reactant complex of the gas-phase reaction Hf(CH3O)(MeCp)2(CH3) + HOSiH2OSiH2OH → Hf(OSiH2OSiH2OH)(MeCp)2(CH3) + CH3OH, singlet; path: proton relay through the neighboring OH; second reactant: a molecular model of a pair of neighbouring silanols; surface modeled: silica
functional: PW6B95-D3(BJ)//ωB97X-D3(BJ)
remark: not checked against measurements
enthalpy minus the summed enthalpies of the isolated reactants, all at 298 K: -55.1 kJ mol⁻¹